Simulation summary

Crystal & Space group & Case & Theory & Remark & Density of states within about 0.2 eV of the Fermi energy [states/eV per atom] \\
\hline
intermetallic TaRh2Zn & #139 & (100) slab, 4.1 Å thick layer & r2SCAN & - & 0.766 \\
intermetallic Ti4MoIr3 & #139 & (100) slab, 4.4 Å thick layer & PBEsol & - & 0.757 \\
TiRh8 & - & (110) film, about 11 Å thick ({100} on the underlying cubic axes), with Pd for the outermost Rh & PBEsol & - & 1.100 \\
BaRh2B2 (barium rhodium boride) & #139 & (101) slab, 3.7 Å thick layer & rev-vdW-DF2 & doubtful & 0.608 \\
ScGe (scandium germanide) & #141 & (101) slab, 7.6 Å thick layer & HISS & - & 0.428 \\
intermetallic TaWCr2 & #225 & (110) slab, 6.4 Å thick layer & HSE06 & - & 0.830 \\
LaSnO & - & (100) film, about 10 Å thick (on the ordered crystal's own axes), with Gd for the outermost La & PBEsol & doubtful & 0.238 \\
intermetallic CoPt2Ni & #123 & (110) slab, 3.8 Å thick layer & PBEsol & doubtful: two programs disagree under PBEsol & 1.520 \\